Computed values

As measured, unstrained Fe3C (Pnma) has a band gap of 0 eV (a metal, no gap).
Q: What does PBEsol give for Fe3C in P6322 (biaxially strained by -0.75% in the (0001) plane)?
A: The computed band gap is 0.00 eV.

Q: What does HISS give for Hf2CAs in P63/mmc (-1% biaxial strain in the (0001) plane)?
A: The computed band gap is 0.00 eV.

When LiTaO3 (R3c) is measured, the band gap is 4.7 eV.
Q: What does rVV10 give for ferroelectric LiTaO3 in R3c?
A: The computed band gap is 3.87 eV.

Q: What does TASK give for Ca3W2N6 in I4/mmm?
A: The computed band gap is 0.00 eV.

Task: estimate the PBEsol result for Hf4Co2Cu in R-3m (+1.2% uniaxial strain along [0001]).
Answer: computed band gap 0.00 eV

Task: estimate the HSE06 result for ordered La4ScSbSe0.5S1.5 in C2/m.
Answer: computed band gap 0.00 eV

Task: estimate the B3LYP result for BaAgPS4 in I-4.
Answer: computed band gap 3.86 eV

Task: estimate the r²SCANh result for PdS2O5 in C2/c (biaxially strained by +1.2% in the (010) plane).
Answer: computed band gap 2.00 eV